Within BEEF-vdW, on RPBE's structures, the (010) facet of Ti-Pd compound TiPd5 [Cmmm, #65] is found to have a H adsorption energy (BEEF-vdW) of -0.21 eV, a BEEF-vdW adsorption energy of CO of -1.17 eV and a hydrogen adsorption energy minus CO adsorption energy calculated with the BEEF-vdW functional of 0.96 eV.
Within BEEF-vdW, on RPBE's structures, the (100) facet of zirconium nitride (Zr2N) [I41/amd, #141] (slab: large) is found to have a H adsorption energy (BEEF-vdW) of -0.79 eV.
Within BEEF-vdW, on RPBE's structures, the (001) facet of titanium molybdenum boride (TiMoB2) [Amm2, #38] is found to have a H adsorption energy (BEEF-vdW) of -0.61 eV, a BEEF-vdW adsorption energy of CO of -3.52 eV and a hydrogen adsorption energy minus CO adsorption energy calculated with the BEEF-vdW functional of 2.91 eV.
The (110) surface of Lu2AuZn [Fm-3m] was studied in BEEF-vdW, on RPBE's structures, where its H adsorption energy (BEEF-vdW) equals -0.61 eV, its BEEF-vdW adsorption energy of CO equals -1.14 eV and its hydrogen adsorption energy minus CO adsorption energy calculated with the BEEF-vdW functional equals 0.53 eV.
Within BEEF-vdW, on RPBE's structures, the (0001) facet of W2N (ditungsten nitride) [P63/mmc, #194] is found to have a H adsorption energy (BEEF-vdW) of -0.61 eV.
The (001) facet of cobalt aluminum germanide (Co5Al4Ge) [P4/mmm, #123] was studied in BEEF-vdW, on RPBE's structures, where its H adsorption energy (BEEF-vdW) equals 0.11 eV, its BEEF-vdW adsorption energy of CO equals -0.48 eV and its hydrogen adsorption energy minus CO adsorption energy calculated with the BEEF-vdW functional equals 0.59 eV.
The (10-10) facet of Rh-Sn-Bi compound Rh2SnBi [P-6m2, #187] was studied in BEEF-vdW, on RPBE's structures, where its H adsorption energy (BEEF-vdW) equals -0.42 eV, its BEEF-vdW adsorption energy of OOH equals 3.18 eV and its hydrogen adsorption energy minus OOH adsorption energy calculated with the BEEF-vdW functional equals -3.61 eV.
The (103) surface of tetragonal BaNi2As2 [I4/mmm] was studied in BEEF-vdW, on RPBE's structures, where its H adsorption energy (BEEF-vdW) equals 0.31 eV, its S adsorption energy (BEEF-vdW) equals -0.99 eV and its hydrogen adsorption energy minus sulfur adsorption energy with the BEEF-vdW functional equals 1.30 eV.
The (001) surface of HfTa2N4 [Cmcm] (slab: large) was studied in BEEF-vdW, on RPBE's structures, where its H adsorption energy (BEEF-vdW) equals -0.24 eV.
The (112) facet of holmium iron silicide (HoFeSi3) [I4mm, #107] was studied in BEEF-vdW, on RPBE's structures, where its H adsorption energy (BEEF-vdW) equals -0.55 eV, its BEEF-vdW adsorption energy of CH3 equals 0.00 eV and its hydrogen adsorption energy minus CH3 adsorption energy calculated with the BEEF-vdW functional equals -0.55 eV.
The (012) facet of iron cobalt boride (FeCo3B4) [Pm, #6] was studied in BEEF-vdW, on RPBE's structures, where its H adsorption energy (BEEF-vdW) equals -0.29 eV, its BEEF-vdW adsorption energy of CO equals -1.48 eV and its hydrogen adsorption energy minus CO adsorption energy calculated with the BEEF-vdW functional equals 1.20 eV.
The (10-10) surface of Ti2SiC [P63/mmc] (slab: large) was studied in BEEF-vdW, on RPBE's structures, where its H adsorption energy (BEEF-vdW) equals 0.00 eV.
Within BEEF-vdW, on RPBE's structures, the (001) facet of kingstonite (Rh3S4) (slab: large) is found to have a H adsorption energy (BEEF-vdW) of 0.04 eV.
The (301) surface of VPt8 [I4/mmm] was studied in BEEF-vdW, on RPBE's structures, where its H adsorption energy (BEEF-vdW) equals -0.27 eV, its S adsorption energy (BEEF-vdW) equals -1.93 eV and its hydrogen adsorption energy minus sulfur adsorption energy with the BEEF-vdW functional equals 1.66 eV.
The (130) facet of molybdenum nickel boride (Mo3NiB3) [Cmcm, #63] was studied in BEEF-vdW, on RPBE's structures, where its H adsorption energy (BEEF-vdW) equals -0.85 eV, its BEEF-vdW adsorption energy of CO equals -1.97 eV and its hydrogen adsorption energy minus CO adsorption energy calculated with the BEEF-vdW functional equals 1.12 eV.
The (001) surface of Bi3TeS6 [P21/m] was studied in BEEF-vdW, on RPBE's structures, where its H adsorption energy (BEEF-vdW) equals 0.33 eV.
Within BEEF-vdW, on RPBE's structures, the (111) facet of rhodium bismuth hydride (Rh3BiH) [Pm-3m, #221] is found to have a H adsorption energy (BEEF-vdW) of -0.57 eV, a BEEF-vdW adsorption energy of OOH of 3.00 eV and a hydrogen adsorption energy minus OOH adsorption energy calculated with the BEEF-vdW functional of -3.57 eV.
The (001) facet of zirconium palladium arsenide (ZrPd7As2) [I4/mmm, #139] was studied in BEEF-vdW, on RPBE's structures, where its H adsorption energy (BEEF-vdW) equals 0.03 eV, its BEEF-vdW adsorption energy of CO equals -0.91 eV and its hydrogen adsorption energy minus CO adsorption energy calculated with the BEEF-vdW functional equals 0.95 eV.
Within BEEF-vdW, on RPBE's structures, the (010) facet of titanium silicide (Ti5Si4) [Pnma, #62] is found to have a H adsorption energy (BEEF-vdW) of -0.74 eV, a BEEF-vdW adsorption energy of OH of -1.73 eV and a hydrogen adsorption energy minus OH adsorption energy calculated with the BEEF-vdW functional of 0.99 eV.
the (10-12) Ti3CN2 surface [P-3m1, #164] (slab: large) was studied in BEEF-vdW, on RPBE's structures, where its H adsorption energy (BEEF-vdW) equals 0.13 eV.
Within BEEF-vdW, on RPBE's structures, the (110) surface of Cr [Im-3m] is found to have a H adsorption energy (BEEF-vdW) of -0.72 eV, a N adsorption energy (BEEF-vdW) of -1.61 eV and a hydrogen adsorption energy minus nitrogen adsorption energy with the BEEF-vdW functional of 0.89 eV.
Within BEEF-vdW, on RPBE's structures, the (001) facet of Nd-Ir compound Nd2Ir [Pnma, #62] is found to have a H adsorption energy (BEEF-vdW) of -0.49 eV, a BEEF-vdW adsorption energy of CO of -1.40 eV and a hydrogen adsorption energy minus CO adsorption energy calculated with the BEEF-vdW functional of 0.91 eV.
Within BEEF-vdW, on RPBE's structures, the (10-1) facet of hafnium nitride (Hf6N5) [C2/m, #12] is found to have a H adsorption energy (BEEF-vdW) of -0.32 eV.
The (001) surface of stannite Cu2HgSiTe4 [I-42m] was studied in BEEF-vdW, on RPBE's structures (remark: relaxed again to a volume 9% larger than its try's), where its H adsorption energy (BEEF-vdW) equals 0.68 eV.
Within BEEF-vdW, on RPBE's structures, the (001) facet of calcium gold germanide (Ca4Au5Ge3) [Cm, #8] is found to have a H adsorption energy (BEEF-vdW) of 0.14 eV, a BEEF-vdW adsorption energy of OOH of 1.99 eV and a hydrogen adsorption energy minus OOH adsorption energy calculated with the BEEF-vdW functional of -1.86 eV.
The (100) facet of Co3S4 (tricobalt tetrasulfide) [Fd-3m, #227] was studied in BEEF-vdW, on RPBE's structures, where its H adsorption energy (BEEF-vdW) equals 0.14 eV, its S adsorption energy (BEEF-vdW) equals 0.29 eV and its hydrogen adsorption energy minus sulfur adsorption energy with the BEEF-vdW functional equals -0.15 eV.